Computed values

| formula | case | theory | remark | total spin moment in charge state -1 [μB] | nearest-neighbor distance of the F atom, to Ga, charge state -1 [angstrom] | q$_{IAO}$(F), charge state -1 [e] | highest Hirshfeld atomic spin density, on N, q = -1 [μB] |
|---|---|---|---|---|---|---|---|
| •N≡Ga3 dangling bond with an added F, near the interface of SiO$_{2}$ on polar-face GaN | interface 2 (SiO$_{2}$ on N-polar GaN(000-1)), 1.1 Å into the GaN | HSE06 | one site in one model; the passivant doesn't stay bonded at the defect; the defect moves or rebonds away from this site | 1 | 1.897 | -0.51 | 0.73 |